Simulation summary

We ran r2SCAN+rVV10 on a short-circuited capacitor of tetragonal P4mm BaTiO3(001) with TiN(001) electrodes (17 cation planes thick, ending in TiO2, rock-salt TiN strained to fit the film, abrupt single-domain model, at the interface that the polarization points toward) (remark: not checked against measurements; the electrode is strained by up to 6.1%) and found that its areal density of contacts from the film's Ti to the electrode's Ti is 25.4 per nm², its shortest length of contacts from the film's Ti to the electrode's Ti is 2.83 Å, its mean length of contacts from the film's Ti to the electrode's Ti is 2.83 Å, its areal density of contacts from the film's Ba to the electrode's Ti is 25.4 per nm², its shortest length of contacts from the film's Ba to the electrode's Ti is 4.48 Å and its mean length of contacts from the film's Ba to the electrode's Ti is 4.48 Å.